First-principles data

gaseous Co(NH2)(cod), name: amido(1,5-cyclooctadiene)cobalt | ωB97X-D3(BJ) | Co-N distance: 1.847 Å | shortest Co-C distance (center to ligand): 2.010 Å | longest Co-C distance (center to ligand): 2.432 Å | N-Co-cod angle: 139 degrees